* a-Si<sub>3</sub>N<sub>4</sub> with an areal density of 4.3 per nm² for NH<sub>2</sub> and 4.3 per nm² for NH, MoCl5 adsorbed on a full inhibitor layer of acetic acid (bound by AcOH + NH2* → C2H3O2* + NH3; 4.3 per nm²), less one molecule per cell,, 1.16 nm² cell: rev-vdW-DF2//r²SCAN+rVV10 (remark: not checked against measurements; one patch of a glass that a learned potential made; the slab has a lower form) adsorption energy for molecular (undissociated) adsorption, negative if favourable -1.14 eV
* amorphous SiO2 with 4.1 OH per nm², H2O adsorbed on a full inhibitor layer of 1,2,4-triazole (bound by triazole + OH* → C2H2N3* + H2O; 3.4 per nm²), 1.45 nm² cell: rev-vdW-DF2//r²SCAN+rVV10 (remark: r2SCAN+rVV10 missed its lab check on layers' densities and losses; one patch of a glass that a learned potential made; the slab has a lower form) adsorption energy for molecular (undissociated) adsorption, negative if favourable -0.62 eV
* bare Mo(110), iodoethane adsorbed, 1.12 nm² cell: r²SCAN+rVV10 adsorption energy for molecular (undissociated) adsorption, negative if favourable -1.56 eV
* bare TiN(100) slab, tricarbonyl(1,3-cyclohexadiene)ruthenium adsorbed on a full inhibitor layer of butanal (bound by butanal → C4H7O* + ½ H2; 5.6 per nm²), 1.78 nm² cell: optB88-vdW//r²SCAN+rVV10 (remark: not checked against measurements; its electronic state is in doubt) adsorption energy for molecular (undissociated) adsorption, negative if favourable -0.84 eV
* amorphous Al<sub>2</sub>O<sub>3</sub> with 7.2 OH per 100 Å² of surface, trichloro(cyclopentadienyl)hafnium adsorbed, 1.11 nm² cell: HSE06-D3(BJ)//r²SCAN+rVV10 (remark: not checked against measurements; includes a surface proton's move; one patch of a glass that a learned potential made; the slab has a lower form) adsorption energy for molecular (undissociated) adsorption, negative if favourable -2.05 eV
* pristine Cu(111), tricarbonyl(trimethylenemethane)ruthenium adsorbed on a full inhibitor layer of pyridine (bound by pyridine → C5H4N* + ½ H2; 4.7 per nm²), less one molecule per cell,, 1.48 nm² cell: r²SCAN+rVV10 (remark: not checked against measurements) adsorption energy for molecular (undissociated) adsorption, negative if favourable -0.59 eV
* pristine Ru(0001), AlCl3 adsorbed on a full inhibitor layer of aniline (bound by aniline → C6H6N* + ½ H2; 1.9 per nm²), less one molecule per cell,, 1.57 nm² cell: optB88-vdW//r²SCAN+rVV10 (remark: not checked against measurements) adsorption energy for molecular (undissociated) adsorption, negative if favourable -2.48 eV
* pristine W(110), bis(tert-butylimido)bis(dimethylamido)molybdenum adsorbed on a full inhibitor layer of bis(dimethylamino)dimethylsilane (bound by SiMe2(NMe2)2 → SiC4H12N* + C2H6N*; 1.3 per nm²), 1.48 nm² cell: r²SCAN+rVV10 (remark: not checked against measurements) adsorption energy for molecular (undissociated) adsorption, negative if favourable -0.78 eV